Relaxed structures from a DFT study of the etch step (*N)(*O)2Si(NH2) + HF(g) + NH3(g) → (*O)2SiF(NH2) + *NH + NH3(g) (HF breaking the Si-N back bond, with NH3 as the proton's relay) on amorphous Si2N2O with 1.7 NH2, 3.4 OH and 3.4 NH per nm²

They can include metastable forms, forms that only their symmetry keeps from distorting, and reference structures, such as a clean host or a free molecule. Many lattices were held, and may come from another functional. Learned potentials proposed many of the starting structures, and made any amorphous part.

A slab (1 F, 28 H, 39 N, 18 O and 35 Si atoms), relaxed in r2SCAN+rVV10 with the first 43 atoms held:
121
Lattice="10.922 0 0 0.0679 10.7905 0 0 0 27.5" pbc="T T F"
H 0.708 9.594 6
H 10.115 7.177 6.79
N 0.896 10.101 6.853
H 7.609 5.787 6.981
H 4.85 7.588 7.139
H 3.106 3.447 7.18
H 0.412 4.178 7.151
H 6.426 8.573 7.28
H 3.903 5.499 7.486
H 7.761 3.693 7.649
O 9.733 1.228 7.785
H 4.053 0.94 7.923
N 7.094 8.241 7.956
Si 10.594 10.637 7.956
N 2.712 3.195 8.079
Si 4.576 6.609 8.206
Si 7.427 6.565 8.23
Si 10.137 7.73 8.165
N 9.49 9.339 8.226
N 7.232 0.273 8.261
Si 1.631 9.395 8.302
H 3.095 9.39 8.338
N 7.762 3.069 8.437
Si 1.142 3.917 8.402
H 6.286 0.528 8.525
Si 8.35 1.501 8.583
N 0.922 7.84 8.628
Si 3.59 1.934 8.909
Si 7.85 9.495 8.861
N 6.018 6.035 9.082
N 8.939 6.819 9.06
N 0.775 10.541 9.269
N 3.588 7.161 9.469
O 0.424 2.97 9.571
N 1.164 5.246 9.554
Si 1.85 6.815 9.665
O 4.874 2.335 9.835
O 2.588 1.441 10.069
Si 8.107 3.356 10.133
N 8.503 1.684 10.305
N 9.365 4.446 10.44
Si 9.002 6.091 10.548
Si 0.161 4.258 10.594
Si 1.458 0.439 10.607
N 7.652 9.66 10.611
Si 6.164 5.468 10.73
N 6.688 3.83 10.953
Si 3.832 7.178 11.188
Si 7.765 0.539 11.257
Si 5.57 2.568 11.286
O 10.336 6.605 11.293
N 2.1 7.253 11.348
O 2.449 10.033 11.268
N 7.524 6.311 11.391
O 4.798 5.896 11.501
N 0.432 1.038 11.888
N 6.267 1.113 11.971
O 4.382 8.378 12.14
Si 1.802 8.779 12.064
N 0.131 9.107 12.067
O 4.588 3.37 12.278
N 0.415 4.019 12.324
Si 7.954 9.211 12.321
N 8.795 10.729 12.538
Si 10.421 7.641 12.552
Si 10.462 10.61 12.676
Si 0.831 2.418 12.865
Si 8.006 6.416 13.034
N 8.823 7.919 12.973
N 2.449 2.237 13.327
Si 5.914 0.179 13.449
N 6.623 9.333 13.409
Si 3.683 3.377 13.585
Si 10.737 5.078 13.713
N 0.36 6.745 13.706
N 2.299 8.681 13.717
Si 3.973 8.986 13.656
N 4.299 10.692 13.737
N 8.98 5.159 13.762
O 3.192 4.83 14.09
O 10.901 2.135 14.265
N 6.871 6.462 14.293
O 10.714 10.456 14.31
Si 3.254 1.138 14.416
O 6.584 0.982 14.718
Si 6.429 8.099 14.7
O 6.838 3.682 14.817
Si 1.372 7.674 14.778
N 4.38 2.436 14.866
N 4.762 8.215 14.943
Si 7.686 5.063 14.987
N 0.616 4.561 15.143
Si 0.35 0.857 15.215
Si 6.032 2.374 15.38
Si 2.249 5.011 15.44
H 4.23 7.483 15.41
N 2.023 0.677 15.509
H 0.366 3.643 15.481
H 10.763 9.063 15.535
N 2.351 6.672 15.778
O 0.507 8.472 15.914
O 7.349 8.458 16.012
H 2.289 0.029 16.245
H 3.473 3.427 16.326
H 7.178 9.328 16.387
N 8.052 5.274 16.625
H 9.581 0.962 16.676
O 10.545 0.974 16.67
O 2.837 4.095 16.662
H 2.207 6.909 16.755
H 8.423 6.175 16.899
N 6.3 2.311 17.058
H 8.487 4.525 17.145
H 6.35 3.201 17.537
H 5.7 1.668 17.571
F 4.002 0.529 17.723
H 3.196 1.077 18.078
H 2.166 2.79 18.062
H 1.185 1.482 18.177
N 2.067 1.873 18.502
H 2.008 1.999 19.506

A slab (1 F, 28 H, 39 N, 18 O and 35 Si atoms), relaxed in r2SCAN+rVV10 with the first 43 atoms held:
121
Lattice="10.922 0 0 0.0679 10.7905 0 0 0 27.5" pbc="T T F"
H 0.708 9.594 6
H 10.115 7.177 6.79
N 0.896 10.101 6.853
H 7.609 5.787 6.981
H 4.85 7.588 7.139
H 3.106 3.447 7.18
H 0.412 4.178 7.151
H 6.426 8.573 7.28
H 3.903 5.499 7.486
H 7.761 3.693 7.649
O 9.733 1.228 7.785
H 4.053 0.94 7.923
N 7.094 8.241 7.956
Si 10.594 10.637 7.956
N 2.712 3.195 8.079
Si 4.576 6.609 8.206
Si 7.427 6.565 8.23
Si 10.137 7.73 8.165
N 9.49 9.339 8.226
N 7.232 0.273 8.261
Si 1.631 9.395 8.302
H 3.095 9.39 8.338
N 7.762 3.069 8.437
Si 1.142 3.917 8.402
H 6.286 0.528 8.525
Si 8.35 1.501 8.583
N 0.922 7.84 8.628
Si 3.59 1.934 8.909
Si 7.85 9.495 8.861
N 6.018 6.035 9.082
N 8.939 6.819 9.06
N 0.775 10.541 9.269
N 3.588 7.161 9.469
O 0.424 2.97 9.571
N 1.164 5.246 9.554
Si 1.85 6.815 9.665
O 4.874 2.335 9.835
O 2.588 1.441 10.069
Si 8.107 3.356 10.133
N 8.503 1.684 10.305
N 9.365 4.446 10.44
Si 9.002 6.091 10.548
Si 0.161 4.258 10.594
Si 1.458 0.439 10.606
N 7.65 9.656 10.614
Si 6.161 5.465 10.727
N 6.687 3.828 10.955
Si 3.835 7.181 11.189
Si 7.76 0.537 11.251
Si 5.568 2.564 11.289
O 10.337 6.601 11.295
N 2.103 7.256 11.348
O 2.45 10.035 11.27
N 7.522 6.309 11.382
O 4.795 5.893 11.498
N 0.427 1.04 11.882
N 6.263 1.106 11.961
O 4.388 8.381 12.143
Si 1.804 8.78 12.066
N 0.131 9.105 12.062
O 4.599 3.365 12.299
N 0.416 4.016 12.326
Si 7.951 9.216 12.331
Si 10.417 7.642 12.55
N 8.796 10.732 12.533
Si 10.46 10.609 12.666
Si 0.83 2.411 12.867
Si 7.989 6.416 13.024
N 8.817 7.915 12.971
N 2.448 2.227 13.321
N 6.636 9.349 13.439
Si 5.928 0.199 13.466
Si 3.672 3.374 13.595
Si 10.742 5.081 13.702
N 0.361 6.746 13.701
N 2.305 8.685 13.719
Si 3.984 8.989 13.664
N 8.982 5.165 13.756
N 4.312 10.698 13.759
O 3.167 4.823 14.097
O 10.905 2.13 14.271
N 6.844 6.441 14.268
O 10.719 10.449 14.296
Si 3.248 1.137 14.425
O 6.605 1.069 14.679
Si 6.442 8.097 14.715
Si 1.371 7.68 14.774
N 4.351 2.444 14.891
N 4.772 8.214 14.947
O 6.813 3.731 14.961
Si 7.719 5.078 14.985
Si 0.347 0.842 15.215
N 0.589 4.571 15.156
Si 5.986 2.392 15.421
Si 2.231 5.013 15.449
H 4.242 7.478 15.409
N 2.017 0.684 15.52
H 0.354 3.636 15.456
H 10.758 9.071 15.506
N 2.338 6.674 15.778
O 0.481 8.466 15.9
O 7.361 8.468 16.016
H 2.297 0.1 16.304
H 3.469 3.464 16.403
H 7.802 7.697 16.403
N 8.322 5.405 16.546
H 9.58 0.657 16.646
H 9.323 5.52 16.645
O 10.509 0.914 16.657
O 2.794 4.113 16.689
H 2.212 6.917 16.756
N 6.022 2.329 17.116
H 7.917 4.959 17.357
H 5.4 1.646 17.546
H 6.908 2.354 17.599
F 3.784 0.576 17.849
H 2.009 2.879 18.085
H 2.988 1.153 18.18
H 0.996 1.588 18.198
N 1.868 1.979 18.547
H 1.778 2.133 19.544

A slab (1 F, 28 H, 39 N, 18 O and 35 Si atoms), relaxed in r2SCAN+rVV10 with the first 43 atoms held:
121
Lattice="10.922 0 0 0.0679 10.7905 0 0 0 27.5" pbc="T T F"
H 0.708 9.594 6
H 10.115 7.177 6.79
N 0.896 10.101 6.853
H 7.609 5.787 6.981
H 4.85 7.588 7.139
H 3.106 3.447 7.18
H 0.412 4.178 7.151
H 6.426 8.573 7.28
H 3.903 5.499 7.486
H 7.761 3.693 7.649
O 9.733 1.228 7.785
H 4.053 0.94 7.923
N 7.094 8.241 7.956
Si 10.594 10.637 7.956
N 2.712 3.195 8.079
Si 4.576 6.609 8.206
Si 7.427 6.565 8.23
Si 10.137 7.73 8.165
N 9.49 9.339 8.226
N 7.232 0.273 8.261
Si 1.631 9.395 8.302
H 3.095 9.39 8.338
N 7.762 3.069 8.437
Si 1.142 3.917 8.402
H 6.286 0.528 8.525
Si 8.35 1.501 8.583
N 0.922 7.84 8.628
Si 3.59 1.934 8.909
Si 7.85 9.495 8.861
N 6.018 6.035 9.082
N 8.939 6.819 9.06
N 0.775 10.541 9.269
N 3.588 7.161 9.469
O 0.424 2.97 9.571
N 1.164 5.246 9.554
Si 1.85 6.815 9.665
O 4.874 2.335 9.835
O 2.588 1.441 10.069
Si 8.107 3.356 10.133
N 8.503 1.684 10.305
N 9.365 4.446 10.44
Si 9.002 6.091 10.548
Si 0.161 4.258 10.594
Si 1.455 0.441 10.61
N 7.656 9.655 10.615
Si 6.157 5.461 10.724
N 6.685 3.825 10.955
Si 3.831 7.175 11.19
Si 7.769 0.535 11.255
Si 5.566 2.562 11.293
O 10.329 6.613 11.297
N 2.1 7.256 11.347
O 2.444 10.031 11.272
N 7.52 6.308 11.37
O 4.789 5.882 11.493
N 0.431 1.042 11.887
N 6.262 1.098 11.958
Si 1.793 8.778 12.069
N 0.124 9.109 12.09
O 4.393 8.366 12.15
O 4.618 3.35 12.333
N 0.417 4.025 12.323
Si 7.961 9.214 12.328
N 8.796 10.731 12.541
Si 10.414 7.64 12.564
Si 10.467 10.623 12.7
Si 0.827 2.42 12.872
Si 7.988 6.408 13.006
N 8.81 7.908 12.982
N 2.45 2.233 13.326
Si 5.913 0.183 13.445
N 6.633 9.337 13.432
Si 3.674 3.371 13.619
Si 10.739 5.07 13.717
N 0.359 6.737 13.705
N 2.302 8.673 13.718
Si 3.97 8.984 13.66
N 4.3 10.691 13.75
N 8.971 5.165 13.767
O 3.173 4.82 14.121
N 6.789 6.416 14.197
O 10.886 2.166 14.251
O 10.719 10.488 14.325
Si 3.219 1.122 14.42
O 6.597 1.028 14.679
Si 6.415 8.058 14.662
Si 1.366 7.67 14.779
N 4.344 2.419 14.922
O 6.784 3.714 14.85
Si 7.669 5.076 14.947
N 4.763 8.229 14.962
N 0.597 4.572 15.161
Si 0.279 0.921 15.276
Si 5.998 2.381 15.373
H 4.224 7.487 15.411
H 10.869 9.182 15.435
N 1.989 0.682 15.51
Si 2.231 5.011 15.477
H 0.283 3.718 15.599
N 2.341 6.68 15.792
O 0.487 8.5 15.876
O 7.358 8.329 15.994
H 2.249 10.768 16.215
H 7.841 7.517 16.273
H 3.311 3.366 16.423
N 8.151 5.55 16.528
O 10.403 1.027 16.639
O 2.809 4.144 16.725
H 7.894 9.814 16.686
H 9.032 5.122 16.809
H 2.176 6.917 16.766
H 9.046 0.262 16.911
H 9.752 2.089 16.934
H 7.371 0.598 17.145
N 6.265 2.23 17.066
F 9.107 2.916 17.171
N 8.17 10.656 17.232
H 7.484 5.316 17.258
H 7.111 2.692 17.4
H 5.492 2.377 17.7
H 8.254 10.395 18.21

A slab (1 F, 25 H, 38 N, 18 O and 35 Si atoms), relaxed in r2SCAN+rVV10 with the first 43 atoms held:
117
Lattice="10.922 0 0 0.0679 10.7905 0 0 0 27.5" pbc="T T F"
H 0.708 9.594 6
H 10.115 7.177 6.79
N 0.896 10.101 6.853
H 7.609 5.787 6.981
H 4.85 7.588 7.139
H 3.106 3.447 7.18
H 0.412 4.178 7.151
H 6.426 8.573 7.28
H 3.903 5.499 7.486
H 7.761 3.693 7.649
O 9.733 1.228 7.785
H 4.053 0.94 7.923
N 7.094 8.241 7.956
Si 10.594 10.637 7.956
N 2.712 3.195 8.079
Si 4.576 6.609 8.206
Si 7.427 6.565 8.23
Si 10.137 7.73 8.165
N 9.49 9.339 8.226
N 7.232 0.273 8.261
Si 1.631 9.395 8.302
H 3.095 9.39 8.338
N 7.762 3.069 8.437
Si 1.142 3.917 8.402
H 6.286 0.528 8.525
Si 8.35 1.501 8.583
N 0.922 7.84 8.628
Si 3.59 1.934 8.909
Si 7.85 9.495 8.861
N 6.018 6.035 9.082
N 8.939 6.819 9.06
N 0.775 10.541 9.269
N 3.588 7.161 9.469
O 0.424 2.97 9.571
N 1.164 5.246 9.554
Si 1.85 6.815 9.665
O 4.874 2.335 9.835
O 2.588 1.441 10.069
Si 8.107 3.356 10.133
N 8.503 1.684 10.305
N 9.365 4.446 10.44
Si 9.002 6.091 10.548
Si 0.161 4.258 10.594
Si 1.459 0.439 10.607
N 7.655 9.66 10.608
Si 6.162 5.462 10.727
N 6.686 3.829 10.952
Si 7.768 0.538 11.249
Si 3.833 7.162 11.186
Si 5.564 2.57 11.295
O 10.339 6.591 11.297
N 2.103 7.245 11.348
O 2.455 10.03 11.261
N 7.521 6.308 11.386
O 4.788 5.87 11.494
N 0.423 1.033 11.879
N 6.276 1.117 11.957
N 0.136 9.098 12.04
O 4.4 8.356 12.134
Si 1.806 8.775 12.054
O 4.62 3.341 12.348
N 0.396 4.004 12.338
Si 7.959 9.219 12.315
Si 10.425 7.64 12.545
N 8.803 10.734 12.53
Si 10.469 10.597 12.665
Si 0.836 2.396 12.874
Si 7.992 6.433 13.027
N 8.827 7.924 12.958
N 2.46 2.203 13.28
Si 5.923 0.204 13.434
N 6.628 9.355 13.395
Si 3.678 3.35 13.637
Si 3.99 8.984 13.639
Si 10.73 5.082 13.714
N 0.361 6.746 13.705
N 2.313 8.678 13.703
N 4.319 10.689 13.704
N 8.968 5.186 13.789
O 3.18 4.791 14.165
O 0.031 2.086 14.306
N 6.849 6.503 14.271
O 10.734 10.419 14.283
Si 3.238 1.095 14.39
O 6.662 0.988 14.665
Si 6.441 8.142 14.691
Si 1.382 7.678 14.768
N 4.325 2.369 14.906
O 6.715 3.822 14.92
Si 7.683 5.142 15.01
N 4.772 8.251 14.955
H 9.09 2.286 15.213
N 0.584 4.554 15.155
Si 0.38 0.77 15.252
H 4.256 7.489 15.395
N 2.059 0.576 15.491
H 0.315 3.635 15.477
Si 2.208 5.011 15.483
Si 6.85 2.315 15.561
H 10.746 9.035 15.589
H 4.186 2.731 15.843
N 2.356 6.676 15.773
O 0.53 8.465 15.92
N 8.508 2.214 16.05
O 7.391 8.498 15.977
H 7.408 9.423 16.242
H 2.358 10.641 16.162
H 8.764 3.018 16.624
N 8.245 5.296 16.606
O 10.625 0.805 16.706
H 9.679 1.124 16.677
H 2.195 6.923 16.745
O 2.768 4.173 16.772
H 8.836 6.095 16.804
F 6.078 2.258 16.955
H 2.194 3.519 17.178
H 7.574 5.177 17.354

A slab (1 F, 25 H, 38 N, 18 O and 35 Si atoms), relaxed in r2SCAN+rVV10 with the first 43 atoms held:
117
Lattice="10.922 0 0 0.0679 10.7905 0 0 0 27.5" pbc="T T F"
H 0.708 9.594 6
H 10.115 7.177 6.79
N 0.896 10.101 6.853
H 7.609 5.787 6.981
H 4.85 7.588 7.139
H 3.106 3.447 7.18
H 0.412 4.178 7.151
H 6.426 8.573 7.28
H 3.903 5.499 7.486
H 7.761 3.693 7.649
O 9.733 1.228 7.785
H 4.053 0.94 7.923
N 7.094 8.241 7.956
Si 10.594 10.637 7.956
N 2.712 3.195 8.079
Si 4.576 6.609 8.206
Si 7.427 6.565 8.23
Si 10.137 7.73 8.165
N 9.49 9.339 8.226
N 7.232 0.273 8.261
Si 1.631 9.395 8.302
H 3.095 9.39 8.338
N 7.762 3.069 8.437
Si 1.142 3.917 8.402
H 6.286 0.528 8.525
Si 8.35 1.501 8.583
N 0.922 7.84 8.628
Si 3.59 1.934 8.909
Si 7.85 9.495 8.861
N 6.018 6.035 9.082
N 8.939 6.819 9.06
N 0.775 10.541 9.269
N 3.588 7.161 9.469
O 0.424 2.97 9.571
N 1.164 5.246 9.554
Si 1.85 6.815 9.665
O 4.874 2.335 9.835
O 2.588 1.441 10.069
Si 8.107 3.356 10.133
N 8.503 1.684 10.305
N 9.365 4.446 10.44
Si 9.002 6.091 10.548
Si 0.161 4.258 10.594
Si 1.454 0.443 10.604
N 7.645 9.666 10.62
Si 6.16 5.465 10.727
N 6.687 3.83 10.954
Si 3.838 7.184 11.185
Si 7.765 0.545 11.268
Si 5.563 2.573 11.296
O 10.335 6.604 11.297
N 2.107 7.26 11.347
O 2.447 10.044 11.277
N 7.521 6.307 11.387
O 4.797 5.897 11.499
N 0.396 1.037 11.854
N 6.286 1.141 12.013
O 4.41 8.385 12.124
Si 1.806 8.783 12.067
N 0.133 9.104 12.072
O 4.577 3.393 12.27
N 0.421 4.021 12.317
Si 7.949 9.218 12.34
N 8.796 10.73 12.546
Si 10.417 7.643 12.555
Si 10.463 10.609 12.677
Si 0.82 2.402 12.829
Si 7.988 6.409 13.027
N 8.815 7.911 12.974
N 2.446 2.196 13.211
Si 5.956 0.223 13.513
N 6.643 9.354 13.459
Si 3.629 3.382 13.55
Si 4.014 8.991 13.644
Si 10.756 5.082 13.685
N 9.001 5.166 13.749
N 0.375 6.747 13.698
N 2.332 8.685 13.71
N 4.341 10.698 13.749
O 3.106 4.81 14.097
O 10.922 2.147 14.245
N 6.875 6.436 14.307
O 10.751 10.471 14.298
Si 3.239 1.13 14.352
Si 6.452 8.099 14.735
O 6.685 1.009 14.762
N 4.319 2.433 14.801
Si 1.396 7.68 14.764
N 4.779 8.212 14.942
Si 7.821 5.134 15.046
Si 0.363 0.877 15.226
O 6.962 3.748 15.172
N 0.555 4.57 15.163
H 4.241 7.477 15.396
N 2.049 0.682 15.48
H 0.287 3.64 15.456
Si 2.193 5.005 15.462
H 10.827 9.124 15.515
H 4.222 2.799 15.739
Si 6.785 2.247 15.783
N 2.35 6.665 15.777
O 0.52 8.476 15.891
O 7.321 8.476 16.064
H 2.341 10.765 16.173
H 7.924 7.776 16.354
N 8.522 5.554 16.542
H 9.648 1.318 16.621
H 9.526 5.672 16.594
O 10.61 1.007 16.665
O 2.76 4.156 16.738
N 8.188 1.976 16.786
H 2.196 6.912 16.75
F 5.673 2.229 16.945
H 2.342 3.314 16.946
H 8.473 2.837 17.244
H 8.105 5.355 17.438
H 7.947 1.323 17.529

A slab (1 F, 28 H, 39 N, 18 O and 35 Si atoms), relaxed in r2SCAN+rVV10 with the first 43 atoms held:
121
Lattice="10.922 0 0 0.0679 10.7905 0 0 0 27.5" pbc="T T F"
H 0.708 9.594 6
H 10.115 7.177 6.79
N 0.896 10.101 6.853
H 7.609 5.787 6.981
H 4.85 7.588 7.139
H 3.106 3.447 7.18
H 0.412 4.178 7.151
H 6.426 8.573 7.28
H 3.903 5.499 7.486
H 7.761 3.693 7.649
O 9.733 1.228 7.785
H 4.053 0.94 7.923
N 7.094 8.241 7.956
Si 10.594 10.637 7.956
N 2.712 3.195 8.079
Si 4.576 6.609 8.206
Si 7.427 6.565 8.23
Si 10.137 7.73 8.165
N 9.49 9.339 8.226
N 7.232 0.273 8.261
Si 1.631 9.395 8.302
H 3.095 9.39 8.338
N 7.762 3.069 8.437
Si 1.142 3.917 8.402
H 6.286 0.528 8.525
Si 8.35 1.501 8.583
N 0.922 7.84 8.628
Si 3.59 1.934 8.909
Si 7.85 9.495 8.861
N 6.018 6.035 9.082
N 8.939 6.819 9.06
N 0.775 10.541 9.269
N 3.588 7.161 9.469
O 0.424 2.97 9.571
N 1.164 5.246 9.554
Si 1.85 6.815 9.665
O 4.874 2.335 9.835
O 2.588 1.441 10.069
Si 8.107 3.356 10.133
N 8.503 1.684 10.305
N 9.365 4.446 10.44
Si 9.002 6.091 10.548
Si 0.161 4.258 10.594
Si 1.455 0.44 10.611
N 7.659 9.658 10.611
Si 6.162 5.466 10.727
N 6.688 3.83 10.954
Si 3.829 7.171 11.192
Si 7.771 0.539 11.261
Si 5.566 2.569 11.289
O 10.328 6.623 11.289
N 2.1 7.257 11.347
O 2.446 10.032 11.278
N 7.523 6.315 11.385
O 4.794 5.885 11.495
N 0.424 1.039 11.882
N 6.266 1.109 11.968
Si 1.802 8.778 12.077
N 0.132 9.108 12.102
O 4.388 8.352 12.167
O 4.597 3.367 12.299
N 0.417 4.023 12.317
Si 7.963 9.207 12.314
N 8.797 10.724 12.543
Si 10.423 7.636 12.565
Si 10.468 10.621 12.702
Si 0.816 2.419 12.865
Si 8.006 6.401 13.025
N 8.821 7.913 12.998
N 2.441 2.229 13.301
Si 5.907 0.173 13.439
N 6.621 9.327 13.391
Si 3.658 3.376 13.588
Si 10.739 5.058 13.716
N 0.368 6.722 13.695
N 2.308 8.662 13.73
Si 3.976 8.974 13.676
N 4.294 10.681 13.739
N 8.979 5.153 13.757
O 3.164 4.823 14.102
O 10.874 2.165 14.242
N 6.848 6.44 14.265
O 10.721 10.495 14.331
Si 3.219 1.124 14.393
O 6.568 0.981 14.713
O 6.839 3.655 14.748
Si 6.436 8.087 14.662
Si 1.364 7.653 14.779
N 4.35 2.42 14.867
Si 7.678 5.04 14.97
N 4.79 8.243 14.993
N 0.611 4.556 15.147
Si 0.285 0.935 15.277
Si 5.999 2.388 15.326
H 4.266 7.489 15.44
H 10.929 9.229 15.381
N 1.996 0.698 15.496
Si 2.237 5.002 15.471
H 0.241 3.78 15.677
H 8.341 8.307 15.749
N 2.341 6.673 15.795
O 0.443 8.486 15.844
O 7.413 8.5 15.951
H 2.194 0.016 16.221
H 3.346 3.373 16.414
N 8.019 5.203 16.614
O 10.432 1.012 16.651
O 2.829 4.14 16.714
H 2.188 6.906 16.772
H 7.739 10.122 16.777
H 9.029 0.396 16.977
N 6.234 2.347 17.036
H 8.611 4.485 17.037
H 8.266 6.121 16.956
H 9.932 2.109 17.124
N 8.053 0.113 17.331
H 7.41 0.941 17.265
H 6.745 3.144 17.409
F 9.396 2.938 17.51
H 5.409 2.195 17.604
H 8.204 10.617 18.301

A slab (1 F, 28 H, 39 N, 18 O and 35 Si atoms), relaxed in r2SCAN+rVV10 with the first 43 atoms held:
121
Lattice="10.922 0 0 0.0679 10.7905 0 0 0 27.5" pbc="T T F"
H 0.708 9.594 6
H 10.115 7.177 6.79
N 0.896 10.101 6.853
H 7.609 5.787 6.981
H 4.85 7.588 7.139
H 3.106 3.447 7.18
H 0.412 4.178 7.151
H 6.426 8.573 7.28
H 3.903 5.499 7.486
H 7.761 3.693 7.649
O 9.733 1.228 7.785
H 4.053 0.94 7.923
N 7.094 8.241 7.956
Si 10.594 10.637 7.956
N 2.712 3.195 8.079
Si 4.576 6.609 8.206
Si 7.427 6.565 8.23
Si 10.137 7.73 8.165
N 9.49 9.339 8.226
N 7.232 0.273 8.261
Si 1.631 9.395 8.302
H 3.095 9.39 8.338
N 7.762 3.069 8.437
Si 1.142 3.917 8.402
H 6.286 0.528 8.525
Si 8.35 1.501 8.583
N 0.922 7.84 8.628
Si 3.59 1.934 8.909
Si 7.85 9.495 8.861
N 6.018 6.035 9.082
N 8.939 6.819 9.06
N 0.775 10.541 9.269
N 3.588 7.161 9.469
O 0.424 2.97 9.571
N 1.164 5.246 9.554
Si 1.85 6.815 9.665
O 4.874 2.335 9.835
O 2.588 1.441 10.069
Si 8.107 3.356 10.133
N 8.503 1.684 10.305
N 9.365 4.446 10.44
Si 9.002 6.091 10.548
Si 0.161 4.258 10.594
Si 1.455 0.44 10.61
N 7.659 9.657 10.609
Si 6.162 5.465 10.728
N 6.687 3.828 10.953
Si 3.832 7.17 11.188
Si 7.776 0.534 11.255
Si 5.57 2.566 11.286
O 10.336 6.61 11.289
N 2.102 7.253 11.347
O 2.449 10.032 11.27
N 7.521 6.307 11.39
O 4.791 5.88 11.495
N 0.431 1.039 11.889
N 6.269 1.106 11.956
O 4.395 8.364 12.142
Si 1.802 8.778 12.067
N 0.133 9.107 12.083
O 4.61 3.356 12.313
N 0.415 4.02 12.322
Si 7.968 9.206 12.314
N 8.802 10.725 12.537
Si 10.423 7.637 12.556
Si 10.472 10.614 12.7
Si 0.82 2.417 12.874
Si 8 6.408 13.035
N 8.822 7.91 12.972
N 2.447 2.231 13.318
Si 5.914 0.168 13.419
N 6.63 9.333 13.397
Si 3.669 3.372 13.598
Si 10.733 5.068 13.716
N 0.362 6.735 13.704
N 2.312 8.668 13.716
Si 3.982 8.97 13.656
N 4.306 10.681 13.73
N 8.973 5.15 13.762
O 3.178 4.82 14.11
O 10.894 2.151 14.265
N 6.862 6.458 14.293
O 10.728 10.476 14.324
Si 3.23 1.114 14.393
O 6.597 0.989 14.682
Si 6.451 8.108 14.693
Si 1.372 7.669 14.777
N 4.359 2.416 14.885
O 6.799 3.713 14.875
Si 7.701 5.08 15.007
N 4.781 8.224 14.957
N 0.609 4.56 15.147
Si 0.314 0.896 15.264
Si 6.011 2.368 15.308
H 4.254 7.476 15.407
N 2.019 0.658 15.492
Si 2.232 5.013 15.461
H 10.817 9.123 15.525
H 0.282 3.726 15.61
N 2.353 6.677 15.787
O 0.514 8.48 15.902
O 7.404 8.488 15.97
H 7.65 9.415 16.054
H 2.28 10.726 16.179
H 3.276 3.346 16.452
N 8.094 5.287 16.636
O 10.541 0.963 16.691
O 2.815 4.159 16.722
H 2.161 6.91 16.757
H 9.775 1.567 16.917
H 8.591 6.137 16.875
N 6.293 2.232 17.046
H 8.489 4.468 17.102
H 7.465 2.317 17.208
F 8.69 2.558 17.291
H 5.952 1.365 17.453
H 5.892 3.056 17.594
H 6.129 5.206 17.837
H 4.503 4.866 17.895
N 5.417 4.607 18.257
H 5.419 4.776 19.256
